ZnAlGaSe2STe (P1) by PET-MAD-S 1.6 (machine-learned potential) => modulus of rigidity (Hill average) 26.05 GPa, aggregate Young's modulus Y (VRH) 64.80 GPa, Poisson's ratio (Hill) 0.244, longitudinal wave speed c_L in a polycrystal 4.118 km/s, polycrystalline shear wave velocity 2.397 km/s, Debye temperature from elastic constants 270.4 K
PtCu4 (I4/m) by PET-OMAD-S (machine-learned potential) => modulus of rigidity (Hill average) 46.54 GPa, aggregate Young's modulus Y (VRH) 128.2 GPa, C11 225.9 GPa, C12 144.0 GPa, C13 156.2 GPa, C33 205.2 GPa
CsYCdI6 (P312) by PET-OMAD-S+D3(BJ) (machine-learned potential) (remark: doubtful: it relaxed to a cell whose proportions differ from the given one's by over 8%) => modulus of rigidity (Hill average) 3.26 GPa, aggregate Young's modulus Y (VRH) 9.12 GPa, C11 28.74 GPa, C12 17.28 GPa, C13 10.52 GPa, C33 14.14 GPa
NbAl (P-6m2) by PET-OMAD-S (machine-learned potential) => modulus of rigidity (Hill average) 45.77 GPa, aggregate Young's modulus Y (VRH) 123.8 GPa, C11 182.1 GPa, C12 151.1 GPa, C13 77.21 GPa, C33 285.9 GPa